Calculated properties

| compound | system | method | remark | result |
|---|---|---|---|---|
| one He atom on free-standing monolayer h-BN with a four-atom hole (one N and its three neighbours) whose 6 rim atoms are replaced by O | permeation TS | HSE06-D3(BJ) on r²SCAN+rVV10 geometries | - | calculated band gap at Γ for a periodic sheet of 68 atoms 5.85 eV |
| one Ar atom on free-standing monolayer h-BN with a four-atom hole (one N and its three neighbours) whose 6 rim atoms are replaced by O | physically adsorbed | HSE06-D3(BJ) on r²SCAN+rVV10 geometries | - | calculated band gap at Γ for a periodic sheet of 68 atoms 5.84 eV |
| one NH3 molecule on free-standing monolayer h-BN with a triangular nine-atom hole (six B and three N) whose 9 rim atoms each carry one H | physically adsorbed | HSE06-D3(BJ) on r²SCAN+rVV10 geometries | - | calculated band gap at Γ for a periodic sheet of 96 atoms 5.26 eV |
| single O₂ molecule on pristine unsupported hexagonal BL SiO₂ | permeation TS | r²SCAN+rVV10 | - | calculated band gap at Γ for a periodic sheet of 84 atoms 3.13 eV |
| one Ar atom on free-standing pristine monolayer InSe | permeation TS | r²SCAN+rVV10 | - | calculated band gap at Γ for a periodic sheet of 64 atoms 1.88 eV |
| one H2 molecule on free-standing monolayer 1H-MoS2 with O in place of one S of the upper face | in its physisorption well on the upper side | HSE06-D3(BJ) on r²SCAN+rVV10 geometries | - | calculated band gap at Γ for a periodic sheet of 81 atoms 2.12 eV |
| one H2O molecule on free-standing pristine monolayer InSe | in its well within the opening | r²SCAN+rVV10 | an electronic state is unsure | calculated band gap at Γ for a periodic sheet of 64 atoms 2.01 eV |
| one N atom on free-standing pristine monolayer h-BN | where it lands | r²SCAN+rVV10 | - | calculated band gap at Γ for a periodic sheet of 72 atoms 2.09 eV |
| one Ar atom on free-standing monolayer 1H-WS2 with two S vacancies, one in each face and as close as they can be | permeation TS | HSE06-D3(BJ) on r²SCAN+rVV10 geometries | bonds of the sheet break open; new bonds form within the sheet; an electronic state is unsure | calculated band gap at Γ for a periodic sheet of 79 atoms 0.73 eV |
| C/1H-WS₂ (one C atom, free-standing monolayer, one top-side V_S) | where it lands from below | HSE06-D3(BJ) on r²SCAN+rVV10 geometries | bonds of the sheet break open | calculated band gap at Γ for a periodic sheet of 80 atoms 1.97 eV |
| free-standing monolayer 1H-WS2 with two S vacancies, one in each face and as close as they can be | in a periodic sheet of 79 atoms | r²SCAN+rVV10 | - | calculated gap between the filled and empty levels at Γ 1.37 eV |
| unsupported defect-free hexagonal BL SiO₂ carrying a single argon atom | in its well within the opening | r²SCAN+rVV10 | - | calculated band gap at Γ for a periodic sheet of 84 atoms 6.18 eV |
| one Ne atom on free-standing pristine monolayer 1T-HfS2 | permeation TS | r²SCAN+rVV10 | bonds of the sheet break open | calculated band gap at Γ for a periodic sheet of 48 atoms 1.72 eV |
| defect-free freestanding 1H-MoS₂ monolayer with one Ne atom on it | permeation TS | r²SCAN+rVV10 | - | calculated band gap at Γ for a periodic sheet of 81 atoms 1.01 eV |
| one Xe atom on free-standing monolayer h-BN with a ten-atom hole (two fused rings) whose 8 rim atoms each carry one H | at the permeation transition state, relaxed defect with two inequivalent sides, one labeled upper | HSE06-D3(BJ) on r²SCAN+rVV10 geometries | - | calculated band gap at Γ for a periodic sheet of 94 atoms 5.58 eV |
| defect-free freestanding 1H-WS₂ monolayer with one Cl atom on it | as landed | r²SCAN+rVV10 | - | calculated band gap at Γ for a periodic sheet of 81 atoms 0.79 eV |
| defect-free freestanding 1H-MoS₂ monolayer with one Ar atom on it | physically adsorbed | HSE06-D3(BJ) on r²SCAN+rVV10 geometries | - | calculated band gap at Γ for a periodic sheet of 81 atoms 2.17 eV |
| one Kr atom on free-standing monolayer h-BN with a triangular nine-atom hole (six B and three N) whose 9 rim atoms each carry one H | physically adsorbed | HSE06-D3(BJ) on r²SCAN+rVV10 geometries | - | calculated band gap at Γ for a periodic sheet of 96 atoms 5.28 eV |
| one He atom on free-standing pristine monolayer InSe | permeation TS | HSE06-D3(BJ) on r²SCAN+rVV10 geometries | - | calculated band gap at Γ for a periodic sheet of 64 atoms 2.43 eV |
| one Se atom on free-standing pristine monolayer h-BN | where it lands | r²SCAN+rVV10 | - | calculated band gap at Γ for a periodic sheet of 72 atoms 2.69 eV |
| one Ne atom on free-standing monolayer h-BN with a four-atom hole (one N and its three neighbours) whose 6 rim atoms are replaced by O | physically adsorbed | HSE06-D3(BJ) on r²SCAN+rVV10 geometries | - | calculated band gap at Γ for a periodic sheet of 68 atoms 5.85 eV |
| one Ar atom on free-standing pristine monolayer 1H-MoSe2 | in its physisorption well | r²SCAN+rVV10 | - | calculated band gap at Γ for a periodic sheet of 81 atoms 1.56 eV |